DFT results

Calculations on InGa2As3 (space group Cm) with DFT (PBEsol) yield a Hill-averaged shear modulus GH of 35.26 GPa and a Hill-averaged Young's modulus of 88.64 GPa.